First-principles data

C6H12Se2 (space group P-1) (external pressure of 2 GPa) was studied in M08-HX, where its calculated band gap equals 4.99 eV.

HfCrIr6 (space group P4/mmm) was studied in r²SCAN, where its calculated band gap equals 0.00 eV.

Sn3Pb3C4Ge2 (space group Pmm2) was studied in HSE06, where its calculated band gap equals 0.00 eV.

Within LDA, MgAuP (space group P63/mmc) (external pressure of 8 GPa) is found to have a calculated band gap of 0.00 eV.

Within HSE06, CdHg2ZnTe4 (space group P-4m2) is found to have a calculated band gap of 0.75 eV.

Li8SnPbO8 (space group Amm2) was studied in evGW0@PBEsol, where its calculated band gap equals 4.15 eV.

Within r2SCANh, Ga2Se2Te (space group I41md) ((001) biaxial strain, ε = -1.5%) is found to have a calculated band gap of 2.62 eV.

CTe2 (space group Cmce) was studied in LDA, where its calculated band gap equals 0.55 eV.

Ce2Co2PbGeH2 (space group P4mm) was studied in PBEsol+SOC, where its calculated band gap equals 0.00 eV.

Within HSE06, NbSnS3Se (space group P3m1) is found to have a calculated band gap of 0.00 eV.

Ba2GaNbO6 (space group P4/mmm) (-0.8% uniaxial deformation along [100]) was studied in HSE06, where its calculated band gap equals 2.09 eV.

Within LDA, Cs3TaSe4 (space group I-42m) is found to have a calculated band gap of 2.17 eV.

Au2Bi3 (space group P63/mmc) was studied in PBEsol, where its calculated band gap equals 0.00 eV.

ZnTe (space group Pnma) (external pressure of 2 GPa) was studied in MS-PBEl, where its calculated band gap equals 1.01 eV. Measurements on ZnTe (F-43m) at ambient pressure find a band gap of 2.26 eV (298 K).

BaLaO (space group P4/nmm) was studied in HSE06, where its calculated band gap equals 0.00 eV.

Within r²SCAN, AuTaBr6 (space group R-3) is found to have a calculated band gap of 1.02 eV.

Within PBEsol+D3(BJ), MgHg2Zn3Te6 (space group P3m1) is found to have a calculated band gap of 0.25 eV.

Within HSE06, Ag3InGa2Se6 (space group C2/m) (+4.5% uniaxial deformation along [100]) (remark: doubtful) is found to have a calculated band gap of 0.49 eV.

Within PBEsol+SOC, Pd2CuGa (space group P4/mmm) is found to have a calculated band gap of 0.00 eV.

Within HISS+SOC, Ti6Ge2Pt (space group P-62m) (with the lattice vectors of Ti6Ge2Si) is found to have a calculated band gap of 0.00 eV.

Within HSE06, TiCrAs (space group P-62m) is found to have a calculated band gap of 0.00 eV.

CaAl2Bi2 (space group R-3m) was studied in HSE06, where its calculated band gap equals 0.00 eV.

K2TeBrCl5 (space group I4mm) (-2.4% uniaxial deformation along [100]) was studied in evGW0@r2SCAN, where its calculated band gap equals 4.14 eV.

LaHfNbO6 (space group P312) was studied in HSE06, where its calculated band gap equals 5.40 eV.

Within r²SCAN, WTa5Ag2 (space group P-4m2) is found to have a calculated band gap of 0.00 eV.

Ca2RuPtO6 (space group C2/m) was studied in PBEsol+DMFT, where its calculated band gap equals 0.00 eV.

Within GW (G0W0 from r2SCAN), SeO3 (space group P-421c) is found to have a calculated band gap of 5.51 eV.

V4InAlC2 (space group P-6m2) was studied in r²SCAN, where its calculated band gap equals 0.00 eV.

Within HSE06+D3(BJ), Sn2H2Cl4 (space group P21/c) is found to have a calculated band gap of 4.41 eV.

Within r²SCAN, FeGaO3 (space group P63/mmc) (AFM ↑↑↓↓) is found to have a calculated band gap of 1.21 eV. As measured, FeGaO3 (Pna21) has a band gap of 2.7 eV (approximate value, photocatalyst powder).

Within HISS, Na2TiN2 (space group P-3m1) is found to have a calculated band gap of 0.00 eV.

Within PBE0@PBE, Cd3SSe2 (space group P3m1) (+2.4% uniaxial deformation along [0001]) is found to have a calculated band gap of 2.07 eV.